Computed values

Within DFT (r2SCAN), a (10-10)-oriented surface of AlFeSm3S7 in P63 (outermost layer half a plane of Fe, subsurface 2 S) is found to have a γ_surf of 0.63 J/m2.
Within DFT (r2SCAN), a (010)-oriented surface of Mg2Sr11Si10 in C2/m (outermost layer Mg2Sr11Si10, subsurface Mg2Sr11Si10) is found to have a γ_surf of 0.90 J/m2.
A (10-11)-oriented surface of T2-Al2MgC2 (outermost layer Al, subsurface C) was studied in DFT (r2SCAN), where its γ_surf equals 1.60 J/m2.
Within DFT (r2SCAN), a (01-15)-oriented surface of rhombohedral Al4C3 (outermost layer Al, subsurface Al and C) is found to have a γ_surf of 2.21 J/m2.
A (10-12)-oriented surface of AuBaAs in P63/mmc (outermost layer AuAs, subsurface 2 Ba) was studied in r²SCAN+rVV10, where its γ_surf equals 0.77 J/m2.
Within DFT (r2SCAN), the (001) surface of PrRh2Ge2 in I4/mmm (ending in half a plane of Pr over Ge) is found to have a γ_surf of 1.28 J/m2.
The (10-1) surface of Fe3Al2B2 in P2/m (ending in Al over Fe) was studied in DFT (r2SCAN), where its γ_surf equals 2.04 J/m2.
Within DFT (r2SCAN), a (100)-oriented surface of AgYS2 in Pnma (outermost layer S, subsurface Ag) is found to have a γ_surf of 0.58 J/m2.
Within r²SCAN+rVV10, a (001)-oriented surface of InSb-IV in Cmcm (outermost layer Sb, subsurface In) is found to have a γ_surf of 0.46 J/m2.
Within DFT (r2SCAN), the (100) surface of Y3Ni2Ge3 in Cmcm (ending in Y3Ni2Ge3 over Y3Ni2Ge3) is found to have a γ_surf of 1.72 J/m2.
Within DFT (r2SCAN), the (100) surface of Mn2FeAl3 in P4/mmm (ending in half a plane of Mn2Fe over 3 Al) is found to have a γ_surf of 1.87 J/m2.
A (001)-oriented surface of Rh4ThB4 in P42/nmc (outermost layer half a plane of Th, subsurface Rh2B2) was studied in DFT (r2SCAN), where its γ_surf equals 1.74 J/m2.
Within r²SCAN+U, a (10-1)-oriented surface of CoMg5O6 in C2/m (outermost layer CoMg5O6, subsurface CoMg5O6) is found to have a γ_surf of 1.07 J/m2.
A (001)-oriented surface of Cu5Ba10O17 in P-1 (outermost layer half a plane of Cu, subsurface O and BaO) was studied in DFT (r2SCAN), where its γ_surf equals 0.89 J/m2.
Within r²SCAN+rVV10, a (20-1)-oriented surface of PtNi2S6 in C2/m (outermost layer 3 S, subsurface Ni2Pt) is found to have a γ_surf of 0.18 J/m2.
A (001)-oriented surface of Ga4AgCu in P4/mmm (outermost layer half a plane of Ag, subsurface 2 Ga) was studied in DFT (r2SCAN), where its γ_surf equals 0.85 J/m2.
Within DFT (r2SCAN), a (103)-oriented surface of CoCu2Sr2O2S2 in I4/mmm (outermost layer half a plane of OS2, subsurface Cu) is found to have a γ_surf of 0.83 J/m2.
A (11-1)-oriented surface of LaSrI4 in C2/c (outermost layer I, subsurface I and La) was studied in r²SCAN+rVV10, where its γ_surf equals 0.41 J/m2.
Within DFT (r2SCAN), a (100)-oriented surface of Al3Hf2 in Fdd2 (outermost layer HfAl, subsurface Al) is found to have a γ_surf of 1.92 J/m2.
Within DFT (r2SCAN), a (01-12)-oriented surface of AlGa3O6 in R-3 (outermost layer 2 O, subsurface GaAl, 2 O and 2 Ga) is found to have a γ_surf of 1.78 J/m2.
Within DFT (r2SCAN), the (01-11) surface of Fe2Al in P-3m1 (ending in Fe over Al) is found to have a γ_surf of 2.08 J/m2.
Within DFT (r2SCAN), the (001) surface of Eu2Cu(SO4)2(TeO3)2 in P-1 (ending in Eu over O) is found to have a γ_surf of 0.67 J/m2.
Within DFT (r2SCAN), a (010)-oriented surface of Zn4CdSe4S in Imm2 (outermost layer Zn, subsurface Se, Se, Zn and CdS) is found to have a γ_surf of 0.43 J/m2.
A (100)-oriented surface of GaNiTb in Pnma (outermost layer Tb, subsurface Ga) was studied in DFT (r2SCAN), where its γ_surf equals 1.47 J/m2.
A (100)-oriented surface of GaCaLiN2 in P21/c (outermost layer LiGa, subsurface N) was studied in DFT (r2SCAN), where its γ_surf equals 1.16 J/m2.
A (111)-oriented surface of CsCl-type CoSi (outermost layer half a plane of Co, subsurface Si) was studied in DFT (r2SCAN), where its γ_surf equals 1.38 J/m2.
Within r²SCAN+U, the (100) surface of LaMoO4 in Cmcm (ending in half a plane of LaMoO4 over LaMoO4) is found to have a γ_surf of 0.69 J/m2.
The (001) surface of LaRu2P2 in I4/mmm (ending in half a plane of La over P) was studied in DFT (r2SCAN), where its γ_surf equals 1.05 J/m2.
Within DFT (r2SCAN), a (001)-oriented surface of SnMgNd in I4/mmm (outermost layer Nd, subsurface Sn) is found to have a γ_surf of 0.70 J/m2.
The (001) surface of TiVO4 in C2/m (ending in O over VO) was studied in r²SCAN+U, where its γ_surf equals 0.82 J/m2.
Within DFT (r2SCAN), a (001)-oriented surface of orthorhombic CuSrO2 (outermost layer CuSrO2, subsurface CuSrO2) is found to have a γ_surf of 1.05 J/m2.
A (100)-oriented surface of β-Ga2O3 (outermost layer O, subsurface GaO) was studied in DFT (r2SCAN), where its γ_surf equals 0.68 J/m2.